| formula | system | theory | distance between the film's outermost nuclei other than H [Å] | shortest distance between two atoms other than H [Å] |
|---|---|---|---|---|
| c-elemental silicon | (111) surface plane, 6.3 Å film, hydrogen-capped | r2SCAN | 3.875 | 2.351 |